Cr3MnGaAl [No. 99]
functional: PET-OMat-S (machine-learned potential)
bulk elastic modulus: 153 GPa

Ge3Sn [No. 115], neutral interstitial Li atom, 32-atom cell, Ge-rich
functional: r2SCAN
remark: doubtful: it includes the strain energy of another functional's geometry
defect formation energy: 0.0 eV